Simulation summary

In24As7PO56 [#5] by DFT-r2SCAN -> ρ 7.03 g/cm³, energy relative to the most stable decomposition products 44 meV atom⁻¹, cohesion energy 4.42 eV/atom
KTlGeTe5 [#140] by r2SCAN+rVV10 -> ρ 6.00 g/cm³, energy relative to the most stable decomposition products -4 meV atom⁻¹, cohesion energy 2.87 eV/atom
Y4HfN5 (yttrium hafnium nitride) [#12] by DFT-r2SCAN -> ρ 7.23 g/cm³, energy relative to the most stable decomposition products 3 meV atom⁻¹, cohesion energy 6.66 eV/atom, N(EF) 0.13 per eV per atom
GaGeS [P-3m1] by r2SCAN+rVV10 -> ρ 4.37 g/cm³, energy relative to the most stable decomposition products 50 meV atom⁻¹, cohesion energy 3.86 eV/atom